DFT results

Al5P2As2Sb [I-4m2] / r²SCAN / incompressibility 77 GPa